DFT results

compound	symmetry	theory	remark	result
As2FeZr	P4/nmm, tetragonal	r²SCAN	-	net spin moment 0.00 μB per atom
Zr2NiPt9	P4/mmm	r²SCAN + spin-orbit coupling	-	Ni orbital moment for magnetization along the b axis 0.055 Bohr magnetons; orbital moment per Ni atom (M ∥ a) 0.077 Bohr magnetons
F2FrH	I4/mcm, tetragonal	r²SCAN	-	DOS effective mass m_d* of the conduction band 0.43 m0; CB effective density of states at 300 K 7.1e+18 cm^-3; gap to the next-higher conduction band 1.89 eV; effective mass (holes) 3.4 m0; density-of-states mass m_d* for holes 3.1 m0; N_V (300 K) 1.3e+20 cm^-3
Ag2AuPd	F-43m, cubic	r²SCAN	-	reflectivity (450 nm) 53 %; reflectivity (550 nm) 53 %; reflectivity (633 nm) 60 %; reflectivity (650 nm) 62 %
Au4BaSn12	Im-3, cubic	r²SCAN	-	g(E_F) 0.33 per eV per atom
O4VW	Pbcn, orthorhombic	r²SCAN+U	-	V 3d orbital occupancy per atom 3.1; V 3d-band center vs. E_F (occupied states) -2.97 eV; W 5d orbital occupancy per atom 3.2; W 5d-band center vs. E_F (occupied states) -5.55 eV; O 2p orbital occupancy per atom 4.9; O 2p-band center vs. E_F (occupied states) -5.21 eV
CoFrSe3Yb	Cmcm, orthorhombic	r²SCAN+rVV10	One compound that might be among its lowest competing phases, FrYb3Se5 (structure by analogy, space group Pnma, with 36 atoms in its primitive cell), went uncalculated, so the energy above the hull may be too low	E above hull 0.0 meV atom⁻¹
YCoH4	Cmcm	r²SCAN	-	m_h* along c 0.19 m0; hole mass along the a-axis 0.43 m0; b-axis hole mass m_h,b 0.44 m0
ordered BBr2Cl	Pm, monoclinic	r²SCAN+rVV10	-	hole mass along the a-axis 1.5 m0; hole effective mass m_h* normal to the (001) plane 1.8 m0
Pt9Ta2Zn	P4/mmm, tetragonal	r²SCAN	-	Ta 5d partial density of states at the Fermi level per eV per Ta atom 0.14; Pt 5d partial density of states at the Fermi level per eV per Pt atom 0.057; Zn 3d partial density of states at the Fermi level per eV per Zn atom 0.00
Cu2Se3Zr	C2/m, monoclinic	r²SCAN	-	Cu 3d orbital occupancy per atom 9.7; centroid of the occupied Cu 3d PDOS (E_VBM = 0) -2.40 eV; Zr 4d orbital occupancy per atom 2.8; Se 4p orbital occupancy per atom 4.7; centroid of the occupied Se 4p PDOS (E_VBM = 0) -3.33 eV
V4WPt5	P4/mmm	r²SCAN + spin-orbit coupling	-	local orbital moment on W for spin quantisation along the c axis -0.011 Bohr magnetons; orbital moment per W atom (M ∥ a) -0.011 Bohr magnetons
CaGa5Ni2	Immm, orthorhombic	r²SCAN	-	plasma energy 4.93 eV; RMS Fermi velocity 7.69 ×10⁵ m/s; ρ·λ 16.5 ×10⁻¹⁶ Ω m²; minimum unscreened plasma frequency 4.46 eV; max. plasma freq. 5.51 eV; product of resistivity and electron mean free path along the most favourable axis 13.2 ×10⁻¹⁶ Ω m²
AgAuFePd	P4mm, tetragonal	r²SCAN	-	atomic volume 15.6 A^3/atom
B4CrFe2	Immm, orthorhombic	r²SCAN	-	minimum B–B interatomic distance 1.70 Å; NN Fe–B separation 2.08 Å; NN Cr–B separation 2.27 Å
LaMgCu2Al	I-4m2	r²SCAN	-	small-sphere absorption in water over the 400–700 nm range 23 μm²/μm³; small-sphere absorption in water over the 700–1350 nm range 5.6 μm²/μm³
CrFeN2	I-42d, tetragonal	r²SCAN	-	reflectivity (450 nm) 40 %; reflectivity (550 nm) 40 %; reflectivity (633 nm) 39 %; reflectivity (650 nm) 38 %
BaCdF7Sc	Cmcm, orthorhombic	r²SCAN	-	hole mass along the a-axis 4.3 m0; m_h* along c 12 m0
C28H34CdN6O10	P-1, triclinic	r²SCAN+rVV10	-	N 2p orbital occupancy per atom 3.7; centroid of the occupied N 2p PDOS (E_VBM = 0) -4.33 eV; H 1s orbital occupancy per atom 0.6; centroid of the occupied H 1s PDOS (E_VBM = 0) -5.51 eV; Cd 4d orbital occupancy per atom 10; centroid of the occupied Cd 4d PDOS (E_VBM = 0) -5.81 eV
La2Rh2Zn3	C2/m, monoclinic	r²SCAN	-	⟨V_Bader⟩(La) 22.4 Å³; ⟨V_Bader⟩(Rh) 22.1 Å³; ⟨V_Bader⟩(Zn) 17.3 Å³
InPtRhZn	F-43m, cubic	r²SCAN	-	NN Pt–Zn separation 2.72 Å; NN Rh–In separation 2.72 Å
Cl6Cs2NaNi	P-3m1, trigonal	r²SCAN+U+rVV10	-	ΔH_f -1.63 eV per atom
CrMnSi2	P2_1, monoclinic	r²SCAN	-	local magnetic moment on Cr 1.28 Bohr magnetons; local magnetic moment on Mn 1.81 Bohr magnetons
Sc6Rh5Sn	Immm	r²SCAN	-	ε_1 at 633 nm -3.2; imaginary dielectric function ε_2(633 nm) 7.4